Simulation summary

- monoclinic In$_5$GaP$_3$As$_3$ (space group Cm), neutral Ga-on-P antisite (Ga$_{P}$) (site 1 of 3), 36-atom cell, from the pure elements: r2SCAN+rVV10+SOC (remark: doubtful: it includes the strain energy of another functional's geometry) formation enthalpy 2.28 eV
- trigonal La$_3$RhPt$_2$Sn$_3$ (space group P31m), neutral Pt self-interstitial (Pt$_{i}$), 27-atom cell, from the pure elements: HSE06 hybrid DFT (remark: doubtful: it includes the strain energy of another functional's geometry) formation enthalpy 1.53 eV
- Sc2ZnAl3 (space group Pmm2), neutral Zn vacancy, 36-atom cell, from the pure elements: BLYP (remark: doubtful: it includes the strain energy of another functional's geometry) formation enthalpy 1.12 eV
- Cu2Cr3AsS8 (space group R-3m), neutral As-on-Cr antisite, 28-atom cell, from the pure elements: SevenNet-l3i5 (machine-learned potential) formation enthalpy 2.10 eV
- trigonal ordered Mg$_{0.625}$Zn$_{0.375}$O (space group P3m1), neutral Mg vacancy defect (Vac$_{Mg}$) (site 2 of 5), 48-atom cell, from the pure elements: DFT (PBEsol) (remark: doubtful) formation enthalpy 8.15 eV
- La2Ni4AgP3 (space group P-4m2), neutral Ag-on-Ni antisite (site 1 of 3), 30-atom cell, from the pure elements: PET-OMat-S (machine-learned potential) formation enthalpy 1.17 eV
- triclinic ordered Sn$_{0.125}$Ge$_{0.3125}$Si$_{0.5625}$ (space group P1), neutral Si vacancy defect (Vac$_{Si}$) (site 2 of 9), 32-atom cell, from the pure elements: r2SCAN meta-GGA formation enthalpy 2.01 eV
- rhombohedral Ta$_2$W$_4$Mo (space group R$\bar{3}$m), neutral W vacancy defect (Vac$_{W}$) (next to 3 Mo, 4 Ta and 7 W), 28-atom cell, from the pure elements: PET-OMAD-S (machine-learned potential) formation enthalpy 3.48 eV
- tetragonal Ti$_2$PdAl$_8$ (space group P4/mmm), neutral Ti-on-Pd antisite (Ti$_{Pd}$), 44-atom cell, from the pure elements: rev-vdW-DF2 (remark: doubtful: it includes the strain energy of another functional's geometry) formation enthalpy 2.63 eV
- Rh3Ni2 (space group I4/mmm), neutral Ni-on-Rh antisite (next to 8 Ni and 4 Rh), 25-atom cell, Ni-rich: HSE06 hybrid DFT (remark: doubtful: it includes the strain energy of another functional's geometry) formation enthalpy -5.28 eV
- monoclinic Ga$_2$NP (space group Cm), neutral N vacancy defect (Vac$_{N}$) (site 2 of 3), 24-atom cell, from the pure elements: r2SCAN meta-GGA formation enthalpy 2.52 eV
- rhombohedral Co$_2$AgAl$_4$ (space group R$\bar{3}$m), neutral Ag-on-Co antisite (Ag$_{Co}$), 28-atom cell, from the pure elements: DFT (PBEsol) formation enthalpy 0.91 eV
- tetragonal CaY$_3$Ag$_4$ (space group P4/mmm), neutral Y self-interstitial (Y$_{i}$), 32-atom cell, from the pure elements: HSE06 hybrid DFT (remark: doubtful: it includes the strain energy of another functional's geometry) formation enthalpy 3.50 eV
- tetragonal SnGe$_4$SiN$_8$ (space group I$\bar{4}$), neutral Si-on-Ge antisite (Si$_{Ge}$), 28-atom cell, from the pure elements: r2SCAN+D3(BJ)-ATM formation enthalpy -2.44 eV
- tetragonal Sc$_3$Pd$_{12}$Al (space group P4/mmm), neutral Al-on-Pd antisite (Al$_{Pd}$) (site 1 of 5), 32-atom cell, from the pure elements: MACE-MPA-0 (machine-learned potential) formation enthalpy -0.28 eV
- orthorhombic ordered ZnSe$_{0.75}$Te$_{0.25}$ (space group Amm2), neutral Zn vacancy defect (Vac$_{Zn}$) (next to 2 Se and 2 Te), 32-atom cell, from the pure elements: vdW-DF (remark: doubtful: it includes the strain energy of another functional's geometry) formation enthalpy 1.64 eV
- ZrAgZnSn (space group Pmmm), neutral Zr vacancy, 32-atom cell, from the pure elements: r2SCAN+rVV10 formation enthalpy 2.46 eV
- trigonal Nb$_3$TiC$_2$Sn$_2$ (space group P3m1), neutral Ti-on-Nb antisite (Ti$_{Nb}$) (site 3 of 3), 32-atom cell, from the pure elements: r2SCAN meta-GGA formation enthalpy -0.59 eV
- orthorhombic BaScCuTe$_3$ (space group Cmcm), neutral Sc self-interstitial (Sc$_{i}$), 36-atom cell, from the pure elements: r2SCAN+D3(BJ) formation enthalpy 1.76 eV
- orthorhombic Ta$_3$MoS$_6$Se$_2$ (space group Imm2), neutral Se self-interstitial (Se$_{i}$), 24-atom cell, from the pure elements: rVV10 formation enthalpy 2.11 eV
- AgNi5Te8 (space group I-4m2), neutral Te vacancy (next to 1 Ag and 3 Ni), 28-atom cell, from the pure elements: r2SCAN meta-GGA formation enthalpy 0.74 eV
- monoclinic Ta$_3$W$_2$Mo$_3$P$_8$ (space group Pm), neutral W-on-Ta antisite (W$_{Ta}$) (site 2 of 3), 32-atom cell, from the pure elements: HSE06 hybrid DFT (remark: doubtful: it includes the strain energy of another functional's geometry) formation enthalpy 1.32 eV
- cubic Cr$_4$GeSe$_8$ (space group F$\bar{4}$3m), neutral Cr vacancy defect (Vac$_{Cr}$), 26-atom cell, from the pure elements: HSE06 hybrid DFT (remark: doubtful: it includes the strain energy of another functional's geometry) formation enthalpy 3.73 eV
- rhombohedral Hf$_2$Mn$_3$Ga (space group R$\bar{3}$m), neutral Ga-on-Hf antisite (Ga$_{Hf}$), 24-atom cell, from the pure elements: DFT (PBEsol) formation enthalpy 0.88 eV
- trigonal PdPtSb$_2$ (space group P$\bar{3}$m1), neutral Pd-on-Sb antisite (Pd$_{Sb}$), 36-atom cell, from the pure elements: r2SCAN meta-GGA (remark: doubtful) formation enthalpy 0.83 eV
- orthorhombic In$_2$GaAl$_4$P$_7$ (space group Imm2), neutral In vacancy defect (Vac$_{In}$), 28-atom cell, from the pure elements: vdW-DF-C09 (remark: doubtful: it includes the strain energy of another functional's geometry) formation enthalpy 3.90 eV
- Ca2ScPt7P3 (space group I-4m2), neutral Pt vacancy (site 2 of 4), 26-atom cell, from the pure elements: DFT-LDA (remark: doubtful: it includes the strain energy of another functional's geometry) formation enthalpy 1.96 eV
- monoclinic Pd$_2$In (space group C2/m), neutral B at an interstitial site (B$_{i}$), 36-atom cell, Pd-rich: PET-OMAD-S (machine-learned potential) formation enthalpy 0.76 eV
- monoclinic ordered AlP$_{0.6}$As$_{0.4}$ (space group C2), neutral P vacancy defect (Vac$_{P}$) (site 2 of 2), 30-atom cell, from the pure elements: DFT (PBEsol) formation enthalpy 4.00 eV
- AgHg2GaSe4 (space group I-42m), neutral Hg vacancy, 32-atom cell, from the pure elements: DFT (PBEsol) (remark: doubtful) formation enthalpy 1.73 eV
- HgZn7S8 (space group Cm), neutral S vacancy (site 3 of 8), 32-atom cell, from the pure elements: r2SCAN meta-GGA formation enthalpy 4.03 eV
- Ca2MgZn3 (space group P63/mmc), neutral Ca vacancy, 36-atom cell, from the pure elements: r2SCAN meta-GGA formation enthalpy 1.38 eV